lithium titanium niobium oxide Li2Ti3NbO8 (R-3m); WC (remark: doubtful: it includes the strain energy of another functional's geometry); ΔH_f -2.79 eV per atom
hafnium tantalum silicide HfTaSi4 (Amm2); DFT (PBEsol); ΔH_f -0.50 eV per atom
magnesium mercury bromide MgHgBr4 (P-4m2); PBE+D3; ΔH_f -1.17 eV per atom
AlGaLaO6Y (R3); SevenNet-0+D3(BJ) (machine-learned potential); ΔH_f -3.11 eV per atom
PtBi2 intermetallic (P-3m1), initial space group P-3m1; r2SCAN meta-GGA (remark: doubtful: it includes the strain energy of another functional's geometry); ΔH_f -0.22 eV per atom
N4Si2Zr (Pm); r²SCAN+D3(BJ)-ATM (remark: doubtful: it includes the strain energy of another functional's geometry); ΔH_f -1.21 eV per atom
scandium indium nitride ScInN2 (R-3m); LAK (remark: doubtful: it includes the strain energy of another functional's geometry); ΔH_f -1.00 eV per atom
Mo2S3Te (P-6m2), ordered P3m1 structure with 12% unlike-atom pairs; rev-vdW-DF2; ΔH_f -0.78 eV per atom